First-principles data

[MACE-MPA-0 (machine-learned potential)] Al2IrDy in Cmcm, no. 63 (remark: not the ground state; without LO-TO splitting): ω_max(Γ) = 330 cm⁻¹
[PET-OMat-S (machine-learned potential)] InSb4S7 in P-3m1, no. 164 (remark: doubtful: it includes the strain energy of another functional's geometry): E_form = -0.2 eV per atom
[SCAN] V3B2 in P4/mbm, no. 127, biaxial ε_∥ = -0.8%, (001) plane: spectral reflectance at 589 nm = 54.27 %, optical constant n at 589 nm = 3.602, extinction coefficient k at 589 nm = 3.214, optical constant n at 193 nm = 1.990, extinction coefficient k at 193 nm = 2.425
[EAM (force field)] Ag3Cu3Ti2 in Pmm2, no. 25, biaxial ε_∥ = +1.2%, (001) plane: atomic volume = 16 A^3/atom
[HSE06] InHgN3O6 in R3, no. 146: calculated energy band gap = 2.7 eV
[PBEsol] ScRbSSe in R3m, no. 160, lattice parameters set to KScSSe values: calculated E_g^dir = 2.121 eV
[r²SCAN] Au2Mg2Ca in I4/mmm, no. 139: E_form = -0.7 eV per atom
[PBEsol] AlInNAs in R3m, no. 160: atomic volume = 18 A^3/atom